Simulation summary

Within DD-RSH-CAM, a Ta interstitial in hexagonal boron nitride is found to have a distance from the Ta atom to its nearest neighbour, N (charge +3) of 2.28 Å, a distance from the Ta atom to its nearest neighbour, N (charge +2) of 2.31 Å, a distance from the Ta atom to its nearest neighbour, N (charge +1) of 2.30 Å, a distance from the Ta atom to its nearest neighbour, B (charge 0) of 2.31 Å and a distance from the Ta atom to its nearest neighbour, B (charge -1) of 2.31 Å. Within r²SCAN, Ta on the Al site in GaAl₇N₈ in Cm (ordered-alloy cell, site 4b, N coordination number 4, mean interatomic distance to these N atoms 1.89 Å) (remark: this charge state isn't settled) is found to have a distance from the Ta atom to its nearest neighbour, N (charge -1) of 1.95 Å and a displacement of the Ta atom from the lattice site (charge -1) of 0.33 Å. Ta on the Al site in ScAl₇N₈ in Cm (ordered compound, not a random alloy, Wyckoff site 2a, 4 × N at d_avg = 1.91 Å) was studied in DD-RSH-CAM, where its distance from the Ta atom to its nearest neighbour, N (charge -1) equals 2.07 Å, its displacement of the Ta atom from the lattice site (charge -1) equals 0.14 Å, its distance from the Ta atom to its nearest neighbour, N (charge -2) equals 1.93 Å and its displacement of the Ta atom from the lattice site (charge -2) equals 0.38 Å. A Ta interstitial in α-silicon nitride in P31c was studied in r²SCAN, where its distance from the Ta atom to its nearest neighbour, N (charge +4) equals 2.21 Å, its distance from the Ta atom to its nearest neighbour, N (charge +3) equals 2.35 Å, its distance from the Ta atom to its nearest neighbour, N (charge +2) equals 2.34 Å, its distance from the Ta atom to its nearest neighbour, N (charge +1) equals 2.38 Å, its distance from the Ta atom to its nearest neighbour, N (charge -1) equals 2.36 Å and its distance from the Ta atom to its nearest neighbour, N (charge -2) equals 2.16 Å. Ta on the Al site in YAl₃N₄ in Cm (ordered compound, not a random alloy, Wyckoff site 2a, 4 × N at d_avg = 1.95 Å) was studied in r²SCAN, where its distance from the Ta atom to its nearest neighbour, N (charge +2) equals 1.92 Å, its displacement of the Ta atom from the lattice site (charge +2) equals 0.07 Å, its distance from the Ta atom to its nearest neighbour, N (charge +1) equals 1.95 Å, its displacement of the Ta atom from the lattice site (charge +1) equals 0.16 Å, its distance from the Ta atom to its nearest neighbour, N (charge 0) equals 1.95 Å and its displacement of the Ta atom from the lattice site (charge 0) equals 0.24 Å. Ta on the B site in Al₇BN₈ in Cm (chemically ordered alloy) was studied in HSE, where its distance from the Ta atom to its nearest neighbour, N (charge +2) equals 1.94 Å, its displacement of the Ta atom from the lattice site (charge +2) equals 0.15 Å, its distance from the Ta atom to its nearest neighbour, N (charge +1) equals 1.98 Å, its displacement of the Ta atom from the lattice site (charge +1) equals 0.30 Å, its distance from the Ta atom to its nearest neighbour, N (charge 0) equals 2.07 Å and its displacement of the Ta atom from the lattice site (charge 0) equals 0.37 Å.